| Crystal | Symmetry | Functional | Remark | Highest phonon wavenumber at q = 0 (without LO–TO splitting) [cm^-1] |
|---|---|---|---|---|
| I₃F | Cmc2₁ | PET-MAD-S 1.6+D3(BJ) (machine-learned potential) | without LO-TO splitting | 405 |